First-principles data

Formula  System  Functional  Remark  Isotropic part of the ¹⁷O hyperfine tensor [MHz]  b(¹⁷O) in A∥ = a + 2b [MHz]
α-aluminum oxide  Zn_Al, charge +1, spin 1, about C3 symmetry, nucleus: O with 4 Al at 1.86 to 1.99 Å, 3.81 Å from the atom with the most spin, mean of 3 alike  r2SCAN on HSE06 geometries  in a test radical the isotropic part was over 25% off the all-electron value  -2.68  -2.49